Computed values

Hf3CP2 in Immm by MACE-MPA-0 (machine-learned potential) (remark: without LO-TO splitting) -> top optical phonon 423 cm-1
Y2ZrN3 in P-3m1 by DFT (LDA) -> computed band gap 0.00 eV
Pb4SSe2Te in P4/mmm, -1% biaxial strain in the (001) plane by DFT (LDA) -> lowest optical phonon at the zone centre (negative if imaginary) -30.10 cm⁻¹
Cu3Zn5 in Cmmm by r²SCAN+SOC -> density of states within about 0.2 eV of the Fermi level 0.226 states/eV per atom
Sn3As2P in C2/m by r²SCAN+SOC -> mean electron mass 0.09 m_e
TiAs2O6F2 in P-3 by r²SCAN+D3(BJ) -> volume 13.9 Å³/atom
orthorhombic WO3 in Pbcn, uniaxial strain ε = -0.5% along [100] by DFT-PBEsol (remark: doubtful: the cells may differ in a second way, such as a distortion that only some of them made, so their differences needn't come from the stated change) -> lowest optical phonon at the zone centre (negative if imaginary) 24.35 cm⁻¹
Ga6P2AsSb3 in P3m1 by PET-OMat-S (machine-learned potential) -> lowest optical phonon at the zone centre (negative if imaginary) 31.76 cm⁻¹, mean lattice thermal conductivity at 300 K 10.97 W/(m K), lattice thermal conductivity across the c axis at 300 K 12.44 W/(m K), lattice thermal conductivity along the c axis at 300 K 8.024 W/(m K), mean lattice thermal conductivity at 300 K with a single isotope of each element 11.14 W/(m K)
AuCdI3 in C2/m by rVV10 (remark: doubtful) -> hole mass (harmonic mean over directions) 1.106 m_e
Cs2TeI4 in I4/mmm by PET-MAD-S 1.6 (machine-learned potential) -> elastic constant C44 4.68 GPa, Poisson's ratio (Hill average) 0.235, longitudinal speed of sound in a polycrystal 1.811 km/s, transverse speed of sound in a polycrystal 1.066 km/s, elastic Debye temperature 93.52 K
Cs2VI3F in Immm, +3% uniaxial strain along [010] by MS1 -> largest spin moment on one atom 2.694 μB
ZnGa2Se3S in Cm by SCAN+rVV10 (remark: doubtful: it includes the strain energy of another functional's geometry) -> energy of formation -0.72 eV/atom
ZrCoGe2 in P4/nmm by r²SCAN+rVV10 -> volume 15.8 Å³/atom
SrRu2SiP in I4mm by DFT (r2SCAN) -> density of states within about 0.4 eV of the Fermi level 0.420 states/eV per atom
L21 Fe2MnGa in Fm-3m by SevenNet-l3i5 (machine-learned potential) (remark: not the ground state) -> volume 11.7 Å³/atom
IrSF in P3m1, at a pressure of 6 GPa by evGW0@r²SCAN -> computed band gap 2.25 eV